BeB2C2 (Pbcm)
functional: r²SCAN
density: 2.32 g/cm³
cohesive energy: 6.40 eV/atom
states at Fermi level: 0.02 per eV per atom

TlNi2Se2 (I4/mmm)
functional: r²SCAN
density: 7.88 g/cm³
energy above competing phases: 39 meV/atom
cohesive energy: 3.60 eV/atom
states at Fermi level: 0.51 per eV per atom